When a Li interstitial in yttrium aluminum garnet (Y3Al5O12) is calculated with r²SCAN, the QTAIM charge of the Li atom with the defect in the +1 charge state is 0.86 e.